DFT results

At the ωB97M(2)//PBE0-D3(BJ) level, the gas-phase reaction P(NEtMe)3 → P(NEtMe)2 + NEtMe (remark: not checked against measurements) shows a BDE at 298 K of 293.8 kJ/mol.
At the r2SCAN-D4//PBE0-D3(BJ) level, the gas-phase reaction Ti(NMe2)3(SH) → Ti(NMe2)3 + SH (remark: not checked against measurements) shows a BDE at 298 K of 368.8 kJ/mol.
At the ωB97M(2)//PBE0-D3(BJ) level, the gas-phase reaction AlHEt2 → AlHEt + Et (remark: not checked against measurements) shows a BDE at 298 K of 325.2 kJ/mol.
At the PBE0-D3(BJ) level, the gas-phase reaction MnCp(CO)2(NH3) → MnCp(CO)(NH3) + CO (remark: this method missed its lab check; a ground state's spin is unsure) shows a BDE at 298 K of 156.2 kJ/mol and a reaction entropy at 298 K and 1 bar of 184 J/(mol K).
At the PBE0-D3(BJ) level, the gas-phase reaction GaCl2(O2CH) → GaCl2 + O2CH (remark: not checked against measurements) shows a BDE at 298 K of 414.7 kJ/mol and a reaction entropy at 298 K and 1 bar of 188 J/(mol K).
According to r2SCAN-D4//PBE0-D3(BJ), the gas-phase reaction TaCl4(Me-amd) → TaCl4 + Me-amd (Me-amd: N,N'-dimethylacetamidinato) (remark: not checked against measurements) has a BDE at 298 K of 367.3 kJ/mol.
At the ωB97M(2)//PBE0-D3(BJ) level, the gas-phase reaction YCl2(OH) → YCl2 + OH (remark: not checked against measurements) shows a BDE at 298 K of 537.0 kJ/mol.
According to CCSD(T)//PBE0-D3(BJ), the gas-phase reaction PbCl → Pb + Cl (remark: spin-orbit coupling is treated only roughly) has a BDE at 298 K of 298.9 kJ/mol.